First-principles data

Within SCAN, orthorhombic TiHf2NbO8 [Pmmm, #47] (biaxially strained by -1.2% in the (100) plane) is found to have a computed energy gap of 0.0 eV.

greenockite (cadmium sulfide) was studied in GGA-PBEsol, where its harmonic mean of the directional hole effective masses equals 0.315 m_e. In experiments on it, the hole mass is 0.8 m_e (density-of-states).

Within LDA, orthorhombic palladium monosilicide [Cmmm, #65] (at the lattice parameters of TiSi) is found to have a density of states N(E) averaged over approximately EF ± 0.2 eV of 0.470 states/eV per atom.

hexagonal ordered Hf0.5Zr0.5 [P-6m2, #187] (biaxially strained by +2% in the (0001) plane) was studied in revPBE, where its V/N equals 24 Å³ per atom.

KInCr2F10 [Pmma] was studied in PBE+U, where its max. atomic spin moment ms equals 2.880 μ_B.

trigonal CdHgBe2S4 [P3m1, #156] (ε_[0001] = +1.5%, uniaxial) was studied in HSE06@PBE, where its computed minimum direct band gap equals 1.713 eV.

Within GGA-PBE, orthorhombic CdZn5O6 [Pmm2, #25] is found to have a lattice constant a of 3.320 angstrom, a b lattice parameter of 10.05 angstrom, a unit-cell edge length c of 4.698 angstrom, a crystal density of 5.669 g/cm3, an average nearest-neighbour interatomic distance of 2.020 angstrom and a shortest Zn–neighbor distance in the first coordination shell of 1.994 angstrom.

Within GLLB-SC, a two-dimensional (2D) nanosheet of ordered SnS1.5Se0.5 is found to have a harmonic mean of the directional hole effective masses of 0.511 m_e.